With N12, we obtain for the (010) surface of BaCo2Ga5 [Immm] (17.2 Å film) (remark: doubtful: it includes the strain energy of another functional's geometry) a surface energy γ of 1.14 J/m^2.
With PBEsol, we obtain for the (110) surface plane of Mg3ZnIn2 [P4/mmm] (slab thickness = 6.7 Å) an electronic density of states near the Fermi level (within about 0.2 eV) of 0.414 states/eV per atom.
Calculations on SrCa3Se4 [Imma] with PET-OMat-S (machine-learned potential) yield an atomic volume of 27.8 Å^3/atom.
With SevenNet-0+D3(BJ) (machine-learned potential), we obtain for LiMgInO3 [Imm2] a Hill shear modulus of 71.12 GPa, an E_VRH of 179.9 GPa, a Poisson's ratio (Voigt–Reuss–Hill average) of 0.265, a longitudinal wave speed cL in a polycrystal of 6.523 km s⁻¹, a transverse wave speed cT in a polycrystalline solid of 3.691 km s⁻¹ and a Debye temperature (elastic) of 561.9 K.
Calculations on a neutral Co vacancy in Mg2RuCoSb2 [C2/c] (24-atom supercell) with PBEsol yield an average outward breathing displacement of the defect's nearest neighbours of -0.009 angstrom and a largest displacement of a host atom of 0.099 angstrom.
Calculations on TaPt2Ni [Pmmn] with EAM (force field) yield a lowest zone-center optical phonon frequency (negative if imaginary) of 56.45 cm^-1.
Calculations on the (10-10) surface plane of YScN2 [R-3m] (slab thickness = 3.8 Å) with HSE12 (remark: doubtful: it includes the strain energy of another functional's geometry) yield a surface energy γ of 2.02 J/m^2.
Calculations on VRu4Ge3 [I4/mmm] with r2SCAN+D3(BJ)-ATM (remark: doubtful: it includes the strain energy of another functional's geometry) yield an E_form of -0.31 eV atom⁻¹.
Calculations on the (100) surface plane of BaHgAsF [P4/nmm] (slab thickness = 8.9 Å) with PBEsol+D3(BJ) yield a calculated smallest direct gap of 0.742 eV.
Calculations on YAu6Al [C2/m] with r2SCAN yield an E_form of -0.46 eV atom⁻¹.
With r2SCAN+D3(BJ), we obtain for Li2IrI3Br3 [P1] a bulk modulus B of 18 GPa.
Calculations on the (100) surface of SrAu5Ga [I-4m2] (10.7 Å film) with LDA (remark: doubtful: it includes the strain energy of another functional's geometry) yield a surface energy γ of 1.11 J/m^2.
With SevenNet-0 (machine-learned potential), we obtain for Hf3Ir3Co3AlIn2 [Imm2] an E_form of -0.62 eV atom⁻¹.
Calculations on the (11-20) surface plane of SrAg2Te2 [P-3m1] (slab thickness = 13.9 Å) with HSE06 yield a nearest-neighbor distance averaged over all atoms of 2.912 angstrom, a vertical distance between the film's topmost and bottommost nuclei of 12.15 angstrom and a separation of the closest pair of atoms of 2.763 angstrom.
With r2SCAN, we obtain for a neutral As self-interstitial in La2Ir4GeAs3 [P-4m2] (30-atom supercell) an electronic density of states near the Fermi level (within about 0.4 eV) of 0.481 states/eV per atom.
With N12, we obtain for a neutral Mg-on-Zn antisite (14-fold site) in MgCu3Zn9 [P-1] (supercell size: 26 atoms, reference: pure elements) (remark: doubtful: it includes the strain energy of another functional's geometry) a formation energy E_f of 0.02 eV.